Simulation summary

Task: estimate the DFT-r2SCAN result for orthorhombic O4 Tl3 V1 (Imm2, no. 44).
Answer: powder SHG coefficient 3.22 pm/V, d_max for E(2ω) ∥ E(ω) 5.46 pm/V and Miller's rule coefficient Δ 0.044 pm/V

Task: estimate the DFT-r2SCAN result for trigonal B1 Ge1 La1 O5 (P3_1, no. 144) (for T = 600 K).
Answer: a-axis lattice thermal conductivity 1.6 W/m-K, lattice contribution to the b-axis thermal conductivity 1.6 W/m-K and lattice thermal conductivity along [001] 3.1 W/m-K

Task: estimate the r2SCAN+rVV10 result for orthorhombic As2 Ba2 Zn1 (Cmc2_1, no. 36) (for T = 600 K).
Answer: frequency below which phonons contribute 50% of κL 35 cm^-1 and frequency below which phonons contribute 90% of κL 103 cm^-1

Q: What does r2SCAN with spin–orbit coupling give for n-type carriers in monoclinic O9 P3 Sb1 (Cc, no. 9)?
A: The maximum power factor per unit relaxation time (PF/τ) at 300 K is 7.1 ×10¹⁰ W/(m K² s), the maximum power factor per unit relaxation time (PF/τ) at 600 K is 12 ×10¹⁰ W/(m K² s) and the maximum power factor per unit relaxation time (PF/τ) at 900 K is 12 ×10¹⁰ W/(m K² s).

Q: What does DFT-r2SCAN give for monoclinic Bi1 Ru1 S1 (P2_1/c, no. 14)?
A: The dE_g/dT at 300 K is -0.27 meV/K, the band gap ZPR is -53 meV, the band-gap renormalisation ΔEg at T = 300 K is -104 meV, the Eg(300 K) − Eg(0 K) is -51 meV and the average electronic dielectric constant is 25.40.

Q: What does DFT-r2SCAN give for Y2Hf2O5Se2 (I4/mmm)?
A: The highest polar longitudinal optical phonon frequency is 956 cm^-1.

Q: What does HSE06 with spin–orbit coupling give for AgInTeS4 (Imma)?
A: The ratio of electrical conductivity to relaxation time at 600 K without doping is 0.00023 ×10¹⁸ per Ω m s and the ratio of electrical conductivity to relaxation time at 900 K without doping is 0.016 ×10¹⁸ per Ω m s.

Task: estimate the r2SCAN with spin–orbit coupling result for n-type carriers in euclase (BeAlSiO4(OH)).
Answer: maximum power factor per unit relaxation time (PF/τ) at 300 K 2.8 ×10¹⁰ W/(m K² s), maximum power factor per unit relaxation time (PF/τ) at 600 K 8.2 ×10¹⁰ W/(m K² s) and maximum power factor per unit relaxation time (PF/τ) at 900 K 15 ×10¹⁰ W/(m K² s)

Q: What does DFT-r2SCAN give for Ca6Al7O16 (I-43d)?
A: The arithmetic mean of the phonon frequencies is 407 cm^-1, the Debye temperature from the mean phonon frequency is 782 K, the largest phonon band gap is 158 cm^-1, the vibrational energy at 0 K is 75.8 meV/atom and the constant-volume specific heat (Cv, 298 K) is 0.762 J g⁻¹ K⁻¹.

Task: estimate the r2SCAN+U+rVV10 result for triclinic F6 In1 Sn1 V1 (P1, no. 1).
Answer: constant-volume specific heat (Cv, 298 K) 0.494 J g⁻¹ K⁻¹

Q: What does r2SCAN+U give for monoclinic F4 Mn1 Rb1 (P2_1/c, no. 14) (for T = 300 K)?
A: The frequency below which phonons contribute 50% of κL in 100 nm grains is 67 cm^-1 and the frequency below which phonons contribute 90% of κL in 100 nm grains is 562 cm^-1.

Task: estimate the DFT-HSE06 result for p-type carriers in rhombohedral K1 Nd1 Te2 (R-3m, no. 166).
Answer: thermopower S with 1e+18 carriers/cm³ at 900 K 650 μV K⁻¹, thermopower S with 1e+19 carriers/cm³ at 900 K 452 μV K⁻¹, thermopower S with 1e+20 carriers/cm³ at 900 K 260 μV K⁻¹ and thermopower S with 1e+21 carriers/cm³ at 900 K 106 μV K⁻¹

Q: What does r2SCAN with spin–orbit coupling give for p-type carriers in monoclinic Cu2 Mg1 S1 Si1 Te3 (Cm, no. 8) (remark: The undoped crystal's own electrons and holes change the coefficient by 10 μV/K or more up to 10¹⁸ per cm³ at 900 K, and the second set's often at heavier doping and lower temperature too. Those values hang on the gap, and on giving electrons and holes the same relaxation time. r2SCAN usually makes a gap too narrow. HSE06 gives these bands a gap of 1.62 eV)?
A: The thermopower S with 1e+18 carriers/cm³ at 300 K is 442 μV K⁻¹, the thermopower S with 1e+19 carriers/cm³ at 300 K is 255 μV K⁻¹, the thermopower S with 1e+20 carriers/cm³ at 300 K is 125 μV K⁻¹ and the thermopower S with 1e+21 carriers/cm³ at 300 K is 62 μV K⁻¹.

Q: What does DFT-r2SCAN give for D024 TiPd3?
A: The root-mean-square displacement of Ti along one axis at 0 K is 0.046 Å and the root-mean-square displacement of Pd along one axis at 0 K is 0.035 Å.

Task: estimate the DFT-r2SCAN result for hexagonal Ag1 La3 S7 Sn1 (P6_3, no. 173) (for T = 300 K).
Answer: lattice heat conductivity 1.6 W/m-K, monoisotopic lattice thermal conductivity 1.6 W/m-K, lattice thermal conductivity at a crystallite size of 100 nm 1.2 W/m-K, lattice contribution to the thermal diffusivity 1.0 mm²/s, constant-volume volumetric heat capacity ρc_v 1.60 MJ/(m³ K) and heat-capacity-weighted anharmonic linewidth (% of frequency) 2.2

Q: What does HSE06 with spin–orbit coupling give for p-type carriers in tetragonal ordered In0.5Al0.5P (P-4m2, no. 115)?
A: The thermopower S with 1e+18 carriers/cm³ at 600 K is 599 μV K⁻¹, the thermopower S with 1e+19 carriers/cm³ at 600 K is 403 μV K⁻¹, the thermopower S with 1e+20 carriers/cm³ at 600 K is 220 μV K⁻¹ and the thermopower S with 1e+21 carriers/cm³ at 600 K is 96 μV K⁻¹.

Q: What does DFT-r2SCAN give for orthorhombic S1 Zr2 (Pnnm, no. 58) (for T = 600 K) (remark: metallic, and in good metals electrons carry most of the heat; by PBEsol, their part is 6.1 W/(m K) at 300 K; the lattice part leaves out scattering by electrons, so may be too high)?
A: The a-axis lattice thermal conductivity is 3.0 W/m-K, the lattice contribution to the b-axis thermal conductivity is 2.4 W/m-K and the lattice thermal conductivity along [001] is 6.0 W/m-K.

Q: What does DFT-r2SCAN give for triclinic Cu1 O4 W1 (P-1, no. 2) (for T = 300 K)?
A: The a-axis lattice thermal conductivity is 4.9 W/m-K, the lattice contribution to the b-axis thermal conductivity is 6.6 W/m-K and the lattice thermal conductivity along [001] is 6.0 W/m-K.

Task: estimate the DFT-r2SCAN result for BaCu2S2 (Pnma).
Answer: average phonon frequency of the Ba atoms 97 cm^-1, average phonon frequency of the Cu atoms 103 cm^-1 and average phonon frequency of the S atoms 228 cm^-1

Q: What does DFT-r2SCAN give for orthorhombic ordered Hg0.25Zn0.75S (Pmn2_1, no. 31)?
A: The Psp is 61.3 μC/cm2, the switching energy barrier ΔE (upper limit) is 166 meV/atom, the potential-well depth of the polar phase (upper limit) is 166 meV/atom, the upper bound on the ideal switching field is 32.1 MV/cm and the total-energy difference E(nonpolar reference) − E(polar) is 166 meV/atom.

Q: What does r2SCAN+rVV10 give for orthorhombic As2 Cd1 Sr2 (Cmc2_1, no. 36)?
A: The As a-axis RMS displacement at 298 K is 0.088 Å, the rms displacement of As along the b axis at 298 K is 0.098 Å and the u_rms of As along c at 298 K is 0.112 Å.

Task: estimate the DFT-r2SCAN result for Li2CuW2O8 (P-1).
Answer: mean force-constant self-term for Li 55 N/m, mean force-constant self-term for Cu 202 N/m, mean force-constant self-term for W 778 N/m and mean force-constant self-term for O 261 N/m

Task: estimate the DFT-r2SCAN result for BaP3 (C2/m) (at 300 K).
Answer: frequency below which phonons contribute 50% of κL 45 cm^-1 and frequency below which phonons contribute 90% of κL 96 cm^-1

Q: What does DFT-r2SCAN give for rhombohedral Ba3 Na1 Nb1 O6 (R-3c, no. 167) (for T = 300 K)?
A: The median heat-carrier MFP is 40 nm, the median phonon group velocity (heat-carrying modes) is 2.5 km/s and the median τph (heat carriers) is 16 ps.